Simulation summary

CdHg4ZnS6 (Cm), (010) surface, 18.4 Å film / SCAN+rVV10 / calculated electronic band gap 0.76 eV
LiInI$_{4}$O$_{12}$, Ti at the I position (site 2 of 2) in a sheet, 1 of 8 replaced / HSE / calculated energy of the lowest unoccupied state relative to the highest occupied state 3.191 eV / net magnetic moment of the simulation cell (spin only) 1 Bohr magnetons / max. atomic spin moment ms 0.816 Bohr magnetons
Fe4PtPd3 intermetallic (#65), neutral palladium vacancy (VPd) (site 1 of 3), 32-atom supercell, referenced to the pure elements / r2SCAN+rVV10 (remark: doubtful: it includes the strain energy of another functional's geometry) / ΔEf 2.33 eV
IrSn2 intermetallic (#225), (311) slab, 5.7 Å thick / r²SCAN / work function Φ 4.59 eV
famatinite (Cu3S4Sb), mercury substituting for copper (HgCu) (site 1 of 2), 1 out of 12 / r²SCAN / average DOS within approximately ±0.4 eV of the Fermi level 0.272 states/eV per atom
CsSrSb (P4/nmm) / HSE / C33 25.38 GPa / C44 4.51 GPa / Poisson's ratio (Voigt–Reuss–Hill average) 0.294 / aggregate compressional wave velocity VP 2.571 km/s / vt (polycrystal) 1.389 km/s / elastic-constant Debye temperature TD 126.6 K
silver aluminum selenide (AgAlSe2) (#166), (10-10) slab, 6.4 Å thick / HSE12 (remark: doubtful: it includes the strain energy of another functional's geometry) / specific surface energy 0.22 J m⁻²
HfO8SiTi2 (#35) / HISS+SOC / calculated direct band gap 4.193 eV / harmonic average of the effective mass of holes over crystal directions 1.987 m₀
molybdenum nickel phosphide (MoNiP) (#62), vanadium substituting for molybdenum, 1 out of 8 / HSEsol / average DOS within approximately ±0.4 eV of the Fermi level 0.403 states/eV per atom / electron spin polarization in an energy window around EF 7.60 % / net magnetic moment of the simulation cell (spin only) 4.384 Bohr magnetons / max. atomic spin moment ms 1.647 Bohr magnetons
ordered SnS1.75Te0.25 (#6), neutral sulfur antisite on the tin site (SSn) (site 1 of 4), 24-atom supercell / r2SCAN+D3(BJ) / average DOS within approximately ±0.4 eV of the Fermi level 0.108 states/eV per atom
wurtzite MgTe (#186), rhenium substituting for magnesium (ReMg), 1 out of 24 / SCAN+rVV10 (remark: doubtful: it includes the strain energy of another functional's geometry) / substitution energy 6.04 eV
TiMo intermetallic (#59), (100) slab, 6.6 Å thick / HISS / work function Φ 4.71 eV
hafnium molybdenum arsenide (HfMoAs) (#157), tin substituting for arsenic (SnAs) (9-fold site), 1 out of 9 / GGA-PBEsol / substitution energy 1.82 eV
ZrNbGa intermetallic (#129), (100) slab, 5.7 Å thick / optB88-vdW (remark: doubtful: it includes the strain energy of another functional's geometry) / specific surface energy 2.23 J m⁻²
strontium titanium oxide (SrTiO3) (#148) / HISS / calculated electronic band gap 6.23 eV; vs experimental value: SrTiO3 (perovskite): band gap = 3.2 eV (indirect, approximate)
BaSrGe2 (Pmc21), (010) surface, 6.3 Å film / r²SCAN / specific surface energy 0.61 J m⁻²